OH-terminated α-cristobalite SiO₂(101) with 4.9 single Si-OH groups per nm², band of the O-H stretch of weakly hydrogen-bonded OH bonded to Si (one mode per cell) at the reacting site after the step Y-O-H* + HfCl4 → Y-O-HfCl3* + HCl (earlier: YCp3 binds at O-H and loses Cp as CpH, then H2O replaces the grafted group's Cp with OH, releasing CpH (twice)), cell area 1.6 nm² | PBEsol (remark: not checked against measurements; another conformer than in r2SCAN+rVV10; one OH had gained or lost an atom beforehand, which the equation doesn't show; the product may have lower forms; rough, from few k-points) | infrared intensity (per cell, summed over both in-plane directions) 310 km/mol